First-principles data

According to ωB97M-V/SMD//B3LYP-D4, the first transition state in the aqueous cleavage of the Si-N bond of Si(NH2)2(OH)-NHSiH3 (a cluster model of silicon nitride) by acid hydrolysis with H3O⁺ (3 further explicit waters, etchant at 1 mol/L, associative path; at this point: Si-O forms) has a WBI of the Si–N bond to the leaving group of 0.79, an intrinsic atomic orbital partial charge on the central silicon atom of 1.80 e, an IAO charge on the leaving N of -1.20 e and a WBI of the forming Si–O bond of 0.16. According to ωB97M-V/SMD//B3LYP-D4, the second transition state in the aqueous cleavage of the Si-N bond of Si(OH)2F-NHSiH3 (a cluster model of silicon nitride) by H3PO4 (3 further explicit waters, etchant at 1 mol/L, associative path; at this point: H transfer) has a WBI of the Si–N bond to the leaving group of 0.64, an intrinsic atomic orbital partial charge on the central silicon atom of 1.89 e and an IAO charge on the leaving N of -1.11 e. At the ωB97M-V/SMD//B3LYP-D4 level, Si(NH2)F2–NHSiH3 in aqueous solution (before reaction begins at the bond denoted by the dash) shows a WBI of the Si–N bond to the leaving group of 0.83, an intrinsic atomic orbital partial charge on the central silicon atom of 1.97 e, an IAO charge on the leaving N of -1.21 e, a HOMO energy of -10.246 eV and a lowest unoccupied MO energy (orbital may be spatially diffuse) of 0.798 eV. According to ωB97M-V/SMD//B3LYP-D4, the first intermediate in the aqueous cleavage of the Si-N bond of SiF2-NH in the ring SiF2NH(SiH2NH)2 (a cluster model of silicon nitride) by HF with H3O⁺ (3 further explicit waters, etchant at 1 mol/L, its parts already together, associative path; at this point: adduct) has a WBI of the Si–N bond to the leaving group of 0.69, an intrinsic atomic orbital partial charge on the central silicon atom of 1.92 e and an IAO charge on the leaving N of -1.17 e. At the ωB97M-V/SMD//B3LYP-D4 level, the fourth intermediate in the aqueous cleavage of the Si-N bond of Si(NH2)2F-NHSiH3 (a cluster model of silicon nitride) by NH2OH (by its O) (3 further explicit waters, etchant at 1 mol/L, associative path; at this point: adduct) shows a WBI of the Si–N bond to the leaving group of 0.79, an intrinsic atomic orbital partial charge on the central silicon atom of 1.83 e, an IAO charge on the leaving N of -1.19 e and a Wiberg index of the Si–O bond just formed of 0.79. At the ωB97M-V/SMD//B3LYP-D4 level, the third intermediate in the aqueous cleavage of the Si-N bond of Si(OSiH3)2(NH2)-NHSiH3 (a cluster model of silicon oxynitride) by HF (3 further explicit waters, etchant at 1 mol/L, associative path; at this point: adduct) shows a WBI of the Si–N bond to the leaving group of 0.43, an intrinsic atomic orbital partial charge on the central silicon atom of 1.82 e, an IAO charge on the leaving N of -0.93 e and a Wiberg index of the Si–F bond just formed of 0.49. At the ωB97M-V/SMD//B3LYP-D4 level, the first transition state for H2SO4-assisted hydrolysis of the Si–N bond in the silicon nitride cluster model Si(OH)3-NH2 in aqueous solution (3 further explicit waters, etchant at 1 mol/L, its parts already together, associative path; at this point: Si-O forms) shows a WBI of the Si–N bond to the leaving group of 0.52, an intrinsic atomic orbital partial charge on the central silicon atom of 1.90 e, an IAO charge on the leaving N of -0.78 e and a WBI of the forming Si–O bond of 0.22. According to ωB97M-V/SMD//B3LYP-D4, the fourth transition state in the aqueous cleavage of the Si-N bond of Si(OH)3-NHSi(CH3)3 (a cluster model of SiCN) by F⁻ (3 further explicit waters, etchant at 1 mol/L, associative path; at this point: Si-N breaks) has a WBI of the Si–N bond to the leaving group of 0.24, an intrinsic atomic orbital partial charge on the central silicon atom of 1.88 e and an IAO charge on the leaving N of -0.95 e. At the ωB97M-V/SMD//B3LYP-D4 level, the second transition state in the aqueous cleavage of the Si-N bond of Si(NH2)3-NHSiH3 (a cluster model of silicon nitride) by HF with H3O⁺ (3 further explicit waters, etchant at 1 mol/L, its parts already together, associative path; at this point: Si-O forms) shows a WBI of the Si–N bond to the leaving group of 0.75, an intrinsic atomic orbital partial charge on the central silicon atom of 1.80 e, an IAO charge on the leaving N of -1.20 e and a WBI of the forming Si–O bond of 0.12. According to ωB97M-V/SMD//B3LYP-D4, the fifth intermediate in the aqueous cleavage of the Si-N bond of SiF3-N(SiH3)2 (a cluster model of silicon nitride) by water (helped by F⁻) (3 further explicit waters, etchant at 1 mol/L, associative path; at this point: adduct) has a WBI of the Si–N bond to the leaving group of 0.54, an intrinsic atomic orbital partial charge on the central silicon atom of 1.97 e, an IAO charge on the leaving N of -1.16 e and a Wiberg index of the Si–O bond just formed of 0.77. At the ωB97M-V/SMD//B3LYP-D4 level, the fourth intermediate in the aqueous cleavage of the Si-N bond of SiH(NH2)2-NHSiH3 (a cluster model of hydrogen-rich nitride or polysilazane) by water (helped by H3PO4) (3 further explicit waters, etchant at 1 mol/L, associative path; at this point: adduct) shows a WBI of the Si–N bond to the leaving group of 0.67, an intrinsic atomic orbital partial charge on the central silicon atom of 1.49 e and an IAO charge on the leaving N of -1.19 e. At the ωB97M-V/SMD//B3LYP-D4 level, the second transition state of the Si-N bond-breaking wet-etch reaction of SiH(OH)2-NHSiH3 (SiN_x cluster model) with aqueous HF2⁻ (3 further explicit waters, etchant at 1 mol/L, associative path; at this point: 2 H transfers) shows a WBI of the Si–N bond to the leaving group of 0.59, an intrinsic atomic orbital partial charge on the central silicon atom of 1.62 e and an IAO charge on the leaving N of -1.09 e. According to ωB97M-V/SMD//B3LYP-D4, the third intermediate in the aqueous cleavage of the Si-N bond of Si(NH2)2(OH)-NHSiH3 (a cluster model of silicon nitride) by water (helped by H2SO4) (3 further explicit waters, etchant at 1 mol/L, its parts already together, associative path; at this point: adduct) has a WBI of the Si–N bond to the leaving group of 0.56, an intrinsic atomic orbital partial charge on the central silicon atom of 1.81 e and an IAO charge on the leaving N of -0.98 e. At the ωB97M-V/SMD//B3LYP-D4 level, the third saddle point on the path by which water, aided by H3PO4, cleaves the Si–N bond of the silicon nitride model compound Si(NH2)F2-NHSiH3 in aqueous solution (3 further explicit waters, etchant at 1 mol/L, associative path; at this point: 2 H transfers) shows a WBI of the Si–N bond to the leaving group of 0.60, an intrinsic atomic orbital partial charge on the central silicon atom of 1.86 e and an IAO charge on the leaving N of -1.11 e. At the ωB97M-V/SMD//B3LYP-D4 level, the third transition state for Si–N bond cleavage by aqueous H3PO4 in the silicon nitride cluster model Si(NHSiH3)2F-NHSiH3 (3 further explicit waters, etchant at 1 mol/L, associative path; at this point: Si-N breaks) shows a WBI of the Si–N bond to the leaving group of 0.03, an intrinsic atomic orbital partial charge on the central silicon atom of 1.90 e and an IAO charge on the leaving N of -1.03 e. According to ωB97M-V/SMD//B3LYP-D4, the first intermediate in the aqueous cleavage of the Si-N bond of Si(NH2)3-NHSiH3 (a cluster model of silicon nitride) by F⁻ (3 further explicit waters, etchant at 1 mol/L, associative path; at this point: adduct) has a WBI of the Si–N bond to the leaving group of 0.72, an intrinsic atomic orbital partial charge on the central silicon atom of 1.74 e, an IAO charge on the leaving N of -1.18 e and a Wiberg index of the Si–F bond just formed of 0.39.